Calculated properties

- Sr$_{2}$FeNbO$_{6}$ (strontium iron niobium oxide) in P2$_{1}$/c, neutral Nb on the Fe site (NbFe), 40-atom host supercell, chemical potentials taken from the elemental phases: r²SCAN (remark: not the ground state) defect formation energy -3.4 eV
- ordered Cs$_{2}$PbCl$_{2}$I$_{0.5}$Br$_{1.5}$ in Amm2: optB88-vdW m$_{e}$* 0.32 mₑ
- intermetallic Pd$_{2}$CoNiSn$_{8}$ in I4/mmm: revTPSS mean density of states in a window of roughly ±0.4 eV centred on E$_{F}$ 0.424 states/eV per atom
- intermetallic LaAu$_{2}$ in Imma, (110) surface plane, 3.9 Å thick: HSE06 (remark: doubtful: it includes the strain energy of another functional's geometry) E$_{surf}$ 1.0 J/m^2
- inverse trirutile Cr$_{2}$TeO$_{6}$, (001) surface plane, 4.6 Å thick: HSE06 E$_{surf}$ 2.0 J/m^2
- ordered Hf$_{0.5}$Zr$_{0.5}$NbN$_{2}$ in P3m1, W incorporated on the Nb sublattice (WNb) (site 1 of 2), on 1 of 8 sublattice sites: r2SCAN+SOC (remark: doubtful: it includes the strain energy of another functional's geometry) substitution energy 2.3 eV
- LaVO$_{3}$ (lanthanum vanadium oxide) in Pnma, Cl incorporated on the O sublattice (Cl$_{O}$) (5-fold site), on 1 of 24 sublattice sites: r2SCAN+D3(BJ) (remark: not the ground state) computed gap between the highest occupied and lowest unoccupied levels 0.000 eV
- intermetallic TiCoNi$_{6}$ in P4/mmm, Cu incorporated on the Ni sublattice (CuNi) (site 2 of 2), on 1 of 24 sublattice sites: PBEsol substitution energy 0.3 eV
- ordered CsKSn$_{0.5}$Ge$_{0.5}$F$_{6}$ in C2: LDA (remark: doubtful: it includes the strain energy of another functional's geometry) enthalpy of formation -3.0 eV atom⁻¹
- ordered Sb$_{2}$S$_{1.5}$Te$_{1.5}$ in P2/m: rVV10 VRH shear modulus G 18.92 GPa, Hill-averaged Young's modulus 48.00 GPa, VRH Poisson's ratio 0.268
- Ti4NbRu5 in P4/mmm, (110) surface, 8.7 Å film: HSE06 electron work function 4.6 eV
- NaAg$_{2}$Cl$_{3}$ (sodium silver chloride) in I4/mmm, (100) surface plane, 5.8 Å thick: MS1 ionization energy 5.4 eV
- Hf2Zr2S7Se in P3m1, Br substituting for S (site 1 of 7), 1 in 28: r2SCAN+D3(BJ) computed gap between the highest occupied and lowest unoccupied levels 0.000 eV
- Sc$_{3}$Si$_{5}$ (scandium silicide) in P31m, neutral Si on the Sc site (SiSc), 24 atoms per supercell: r²SCAN (remark: doubtful: the average over energy may be far from the value at the Fermi level itself, and can even change the other way) mean density of states in a window of roughly ±0.4 eV centred on E$_{F}$ 0.338 states/eV per atom
- La4AgAl in P4/mmm, (110) surface, 5.4 Å film: r²SCAN electron work function 3.1 eV
- NaAgPbSe$_{2}$ (sodium silver lead selenide) in P2/c: SevenNet-l3i5 (machine-learned potential) VRH shear modulus G 7.69 GPa, Hill-averaged Young's modulus 20.35 GPa, highest phonon frequency at q = 0 for the cell used in the calculation 254.1 cm⁻¹, VRH Poisson's ratio 0.323, isotropic aggregate V$_{P}$ 2.266 km s⁻¹, polycrystalline shear wave velocity 1.159 km s⁻¹
- Ti$_{4}$C$_{2}$SbP in P-6m2, neutral P vacancy defect (VP), 32 atoms per supercell: r²SCAN average outward breathing displacement of the defect's nearest neighbours 0.034 Å, largest host-atom relaxation distance 0.039 Å
- K4PbF6 in R-3c: HSE06 computed largest E$_{g}$ near the Fermi energy 6.121 eV, computed gap between the highest occupied and lowest unoccupied levels 6.121 eV
- CdI2-type CaI$_{2}$: LDA computed band gap E$_{g}$ 3.4 eV [measured: band gap 6.0 eV]
- ordered Ga$_{0.625}$Al$_{0.375}$Se$_{0.875}$S$_{0.125}$ in P3m1, P incorporated on the Se sublattice (PSe) (site 3 of 7), 14.3% P doping: r2SCAN+D3(BJ) lattice parameter a 3.745 Å, lattice parameter c 31.48 Å, average distance from the impurity site to the 3 nearest atoms 2.268 Å, relative change in mean atomic volume -1.491 %
- intermetallic Ru$_{3}$IrCo$_{3}$ in P3m1: AM05 (remark: doubtful: it includes the strain energy of another functional's geometry) enthalpy of formation 0.1 eV atom⁻¹
- BSe in Fmm2: HISS computed band gap E$_{g}$ 3.3 eV
- intermetallic SrNi$_{2}$Ga$_{2}$ in I4/mmm, (101) surface plane, 11.5 Å thick: LDA (remark: doubtful: it includes the strain energy of another functional's geometry) E$_{surf}$ 1.1 J/m^2
- ordered W$_{0.5}$Mo$_{0.5}$AlN$_{2}$ in P3m1, (11-20) surface plane, 4.5 Å thick: r2SCAN+SOC electron affinity χ 3.4 eV
- Mg3Ni4P4 in C2/m, neutral Mg vacancy (6-fold site), 33-atom cell: PBEsol+DMFT largest local d moment surviving at long times in the paramagnet 0.062 μB, largest instantaneous d-electron local moment 0.978 μB
- Au$_{3}$In$_{2}$Sb (gold indium antimonide) in Cmcm: r2SCAN+SOC mean density of states in a window of roughly ±0.4 eV centred on E$_{F}$ 0.356 states/eV per atom
- Al4PAs3 in P3m1, (11-20) surface, 6.0 Å film: HSE06 average nearest-neighbor distance 2.392 Å, slab thickness d between the centres of the outermost atoms 4.430 Å, minimum interatomic distance 2.302 Å
- BiTaO4 in P-1, Zr substituting for Bi (site 2 of 2), 1 in 4: LDA (remark: doubtful: it includes the strain energy of another functional's geometry) substitution energy -4.2 eV
- Ta2GaC MAX phase in P63/mmc, Y substituting for Ta, 1 in 16: r²SCAN mean density of states in a window of roughly ±0.4 eV centred on E$_{F}$ 0.334 states/eV per atom
- BaRhAl6 in P4/mmm, Si substituting for Al (next to 5 Al), 1 in 24: HSE06 mean density of states in a window of roughly ±0.4 eV centred on E$_{F}$ 0.291 states/eV per atom
- CoC$_{4}$N$_{2}$H$_{8}$O$_{4}$ in C2/m, neutral C vacancy defect (VC) (3-fold site), 38 atoms per supercell: PBEsol+DMFT largest local d moment surviving at long times in the paramagnet 2.868 μB, largest instantaneous d-electron local moment 2.893 μB
- Ce$_{4}$Rh$_{12}$Si (cerium rhodium silicide) in Im-3m, neutral Rh vacancy defect (VRh) (9-fold site), 34-atom host supercell, chemical potentials taken from the elemental phases: PBEsol defect formation energy 0.9 eV